First-principles data

## BaLa2Cr2TiO9 [Cmmm], (111) surface, ending in O (out of LaCrO) over half a plane of O, BaTi (out of BaTiO) and 2 O and, on the other side, ending in O (out of BaTiO) over half a plane of O, LaCr (out of LaCrO) and 2 O
r2SCAN+U results
energy of occupied surface states above the valence band maximum: 0.45 eV
bulk CBM minus lowest unoccupied surface-state energy: 0.59 eV
isotropic part of the mean tensile surface stress: 0.1 N/m

## Sb2S3 [P21/m], (101) surface, ending in S over Sb
r2SCAN+rVV10 results
outward relaxation of surface S atoms relative to the slab center: 0.07 Å

## Na2CaZrSi2O7F2 [P21/c], Al on Si's site, site 4e at 0.35 0.62 0.83, in the growth that favours it most
r2SCAN with HSE06 band edges results
remark: further charges may be stable
formation energy at the VBM for charge state 0: 1.73 eV
formation energy at the VBM for charge state -1: 3.54 eV

## Al5 Mo1 Ru6(011) [Immm], terminated by half a layer of Al over Ru, Al, Ru, Al, Ru and Mo
DFT (r2SCAN) results
outward relaxation of surface Al atoms relative to the slab center: -0.12 Å

## C2 Ni1 Sc1 [P4/nmm], neutral Sc vacancy, scandium chemical potential at its upper limit
DFT (r2SCAN) results
ΔM_tot: 0.0 μ_B

## beta-trisilicon tetranitride, complex of Al at the Si position and Al at the Si position
hybrid DFT (HSE06) results
remark: shallow levels aren't counted
most positive stable net charge: 0 e
minimum stable charge: -2 e

## Cd3 O2 S1 [Cc], N at the S position, at the defect's most favorable μ limit
r2SCAN with HSE06 band edges results
remark: further charges may be stable
formation energy at the VBM for charge state +1: 3.21 eV
formation energy at the VBM for charge state 0: 3.08 eV
formation energy at the VBM for charge state -1: 4.25 eV

## K3 Na2 P3 Sn1 [Cmce], P vacancy, on the 16g position, fractional coordinates 0.16, 0.22, 0.6
r2SCAN+rVV10 with HSE06 band edges results
remark: further charges may be stable
zero-phonon line for hole capture in charge state 0: 1.44 eV
reorganization energy for hole capture by the q = 0 defect: 0.25 eV
average phonon energy for hole capture in charge state 0: 25 meV
Huang–Rhys factor (lower bound) for hole capture in the 0 charge state: 9.9
classical nonradiative hole-trapping barrier (defect charge 0 before capture): 1.46 eV
PL peak position for radiative hole capture by the 0 charge state: 1.20 eV

## Hf2 N2 O1 [I4/mmm], N vacancy, at the defect's most favorable μ limit
r2SCAN with HSE06 band edges results
remark: further charges may be stable
defect formation energy E^f for a mid-gap Fermi level: 1.71 eV

## Cu3VSeS3 [R3m], (0001) surface, ending in V over SeS3, from the bulk band edges
hybrid DFT (HSE06) results
CBM depth below vacuum: 2.53 eV

## PtSbS [P213], (110) surface, ending in S over Pt2SbS
DFT (r2SCAN) results
surface formation energy: 0.65 J m-2

## O4 Sn2 Ti1 [P4₂/mbc], In at the Sn position
r2SCAN with HSE06 band edges results
unpaired-spin count for q = +1: 0.00
unpaired-spin count for q = 0: 1
unpaired-spin count for q = -1: 0.00

## Au1 Sn1 Y1(101̄2) [P6₃mc], terminated by Au over Sn
DFT (r2SCAN) results
vacuum work function: 3.81 eV

## antimony(V) fluoride(110) [C2/c], terminated by F over F, F, F and F, from the bulk band edges
r2SCAN+rVV10 results
ionization potential (IP): 10.89 eV

## Rb3Ac2BiS6 [C2/m], Ni on Bi's site
r2SCAN+rVV10 with HSE06 band edges results
(+3/+2) charge transition level above the VBM: 0.26 eV
(+3/+2) charge transition level below the CBM: 3.50 eV
(-1/-2) charge transition level above the VBM: 2.24 eV
(-1/-2) charge transition level below the CBM: 1.52 eV
(-2/-3) charge transition level above the VBM: 3.48 eV
(-2/-3) charge transition level below the CBM: 0.28 eV

## yttrium oxytungstate [P2₁2₁2₁], H interstitial defect
hybrid DFT (HSE06) results
(+1/0) charge transition level above the VBM: 3.95 eV
(+1/0) charge transition level below the CBM: 1.04 eV
(0/-1) charge transition level above the VBM: 4.72 eV
(0/-1) charge transition level below the CBM: 0.27 eV